| Compound | Symmetry | Case | Method | Remark | Result | experiment |
|---|---|---|---|---|---|---|
| tungsten | I4/mmm, No. 139 | - | PBE+rVV10L | - | density of states within about 0.4 eV of the Fermi energy 0.727 states/eV per atom; highest zone-center phonon frequency of the computed cell 223.8 1/cm | - |
| Mo₃Nb₃Al₂C₄ | P3̄m1, No. 164 | - | LAK | - | density of states within about 0.4 eV of the Fermi energy 0.488 states/eV per atom | - |
| Ga₄In₂N₃Sb₃ | Cm, No. 8 | - | rSCAN | doubtful | density of states within about 0.4 eV of the Fermi energy 0.237 states/eV per atom | - |
| Ti₃C₂Si MAX phase | - | under biaxial strain of +1.5% in the (0001) plane | DFT (LDA) | - | density of states within about 0.4 eV of the Fermi energy 0.315 states/eV per atom | - |
| Hf₅CuSn₃ | P6₃/mcm, No. 193 | under biaxial strain of +1% in the (0001) plane | DFT-r2SCAN | - | density of states within about 0.4 eV of the Fermi energy 0.680 states/eV per atom; E_strain 3.656 meV/atom; mean biaxial stress (tension positive) 2.760 GPa | - |
| Pt₂Ge | Pnma, No. 62 | - | PW91 | - | density of states within about 0.4 eV of the Fermi energy 0.253 states/eV per atom | - |
| ordered TiNiGe₀.₅Si₀.₅ | P2₁/m, No. 11 | under biaxial strain of -0.5% in the (010) plane | SCAN | doubtful: the average over energy may be far from the value at the Fermi level itself, and can even change the other way | density of states within about 0.4 eV of the Fermi energy 0.486 states/eV per atom | - |
| PbSiCSn | P3m1, No. 156 | - | DFT-r2SCAN | - | density of states within about 0.4 eV of the Fermi energy 0.341 states/eV per atom | - |
| ordered VNiSn₀.₂₅Si₀.₇₅ | P4̄3m, No. 215 | - | vdW-DF-cx | - | density of states within about 0.4 eV of the Fermi energy 0.923 states/eV per atom; spin polarization ratio near the Fermi energy 73.87 %; max. atomic spin moment m_s 1.160 Bohr magnetons | - |
| MnTe2 | Pa-3 | +3% biaxial strain in the (110) plane | DFT-PBE | - | density of states within about 0.4 eV of the Fermi energy 0.691 states/eV per atom; spin polarization ratio near the Fermi energy -15.09 %; max. atomic spin moment m_s 3.495 Bohr magnetons; mean biaxial stress (tension positive) 2.472 GPa | unstrained MnTe2 (pyrite, Pa-3): ordered moment = 5 μB (for Mn) |
| HfNb3O8 | Immm | - | DFT-PBE | - | density of states within about 0.4 eV of the Fermi energy 0.551 states/eV per atom | - |
| 4H-barium ruthenate | - | under biaxial strain of +1% in the (0001) plane | DFT-PBEsol | doubtful | density of states within about 0.4 eV of the Fermi energy 0.598 states/eV per atom; E_strain 2.088 meV/atom | - |
| ordered NbTi₃Si₃.₅Ge₀.₅ | Pmmm, No. 47 | sheared by +0.75% between the [100] and [010] axes | DFT-r2SCAN | - | density of states within about 0.4 eV of the Fermi energy 0.551 states/eV per atom; E_strain 0.183 meV/atom; shear stress τ 0.520 GPa | - |
| NbW₃S₂Se₆ | P3m1, No. 156 | - | vdW-DF | - | density of states within about 0.4 eV of the Fermi energy 0.232 states/eV per atom | - |
| Mo2ZrN3 | P-3m1 | +1% biaxial strain in the (0001) plane | DFT-PBE | - | density of states within about 0.4 eV of the Fermi energy 0.566 states/eV per atom; E_strain 3.620 meV/atom; mean biaxial stress (tension positive) 5.497 GPa | - |
| IrNi5Cu2Al8 | Cmmm | +2% biaxial strain in the (001) plane, other dimensions held | DFT-r2SCAN | - | density of states within about 0.4 eV of the Fermi energy 0.359 states/eV per atom; E_strain 12.03 meV/atom; mean biaxial stress (tension positive) 7.488 GPa | - |